crystal  symmetry  system  functional  remark  O 1s binding energy shift with respect to the corresponding site in the pristine bulk [eV]  O 1s BE shift referenced to the mean over O sites in the pristine host [eV]
IGZO (InGaZnO$_{4}$)  P2/m  Sn-Al pair ($\mathrm{Sn_{Ga}}$–$\mathrm{Al_{Ga}}$), Ga and Zn ordered in rows, charge +1, atom: O with 1 Al at 1.83 Å, 1 Sn at 1.99 Å and 1 Zn at 2.03 Å, 1.8 Å from the defect  HSE06 ΔSCF on r2SCAN geometries  such values missed their lab check  0.76  1.03